{"compound": "K2WO4", "space_group": "C2/m", "system": "-0.8% biaxial strain in the (001) plane", "method": "PBEsol", "me* [m_e]": 0.57}